DFT results

* Cs2Rb6K6Si4Te3F24 in R-3m: r²SCAN volume 22.7 Å³/atom
* CoCeSi2 in Cmcm: r²SCAN volume 16.6 Å³/atom
* SiOS in Pnma: rev-vdW-DF2 volume 18.1 Å³/atom
* Al2CuLi in F-43m: PBEsol volume 14.0 Å³/atom
* GeSbTe3 in R3m: r2SCAN+rVV10 volume 30.1 Å³/atom
* Ta3TiCd3TlO14 in R-3m: r2SCAN+rVV10 volume 12.4 Å³/atom
* BaTa4O6 in P4/mmm: r²SCAN volume 13.0 Å³/atom
* Zn7Ru8NiSb8 in Fm-3m: r2SCAN+rVV10 volume 17.4 Å³/atom
* ThO in Fm-3m: r²SCAN volume 16.4 Å³/atom
* W3TaNaO12 in C2/c: HSE06 volume 16.2 Å³/atom
* GaTi4C2 in Pmma: r²SCAN volume 14.9 Å³/atom
* GaNi3Si5 in C2/c: r²SCAN volume 13.2 Å³/atom